Computed values

- orthorhombic TiV2WN2(100) [Imm2, No. 44], 5.9 Å film: r²SCAN+SOC workfunction 3.90 eV
- tetragonal WTi3C4(100) [I4/mmm, No. 139], 8.6 Å film: DFT (r2SCAN) workfunction 3.93 eV
- HfGe2 [Cmcm], (110) surface, 7.3 Å film: DFT-PBEsol workfunction 3.32 eV
- TiRh2Si [I4/mmm], (100) surface, 3.9 Å film: r²SCAN+SOC workfunction 4.12 eV
- IrRhZnSn, (110)-oriented slab, about 9 Å thick: DFT-PBEsol workfunction 4.92 eV
- TiMo2Al2, (100)-oriented slab, about 10 Å thick (on the ordered crystal's own axes), with Pt for the outermost Al: HISS workfunction 4.31 eV
- GaO, (110)-oriented slab, about 9 Å thick, with In for the outermost Ga: DFT-PBEsol workfunction 4.74 eV
- SnSi3CGe3 [Amm2], (010) surface, 20.6 Å film: DFT (r2SCAN) workfunction 4.69 eV
- orthorhombic CaZnIn4(110) [Cmcm, No. 63], 4.3 Å film: DFT (r2SCAN) workfunction 3.98 eV
- hexagonal IrCu3(10-10) [P63/mmc, No. 194], 13.4 Å film: TASK workfunction 4.78 eV
- Co2NiAl3 [P4/mmm], (110) surface, 8.0 Å film: hybrid DFT (HSE06) workfunction 4.68 eV
- orthorhombic Ca3Mg2In3(010) [Immm, No. 71], 12.3 Å film: hybrid DFT (HSE06) workfunction 3.33 eV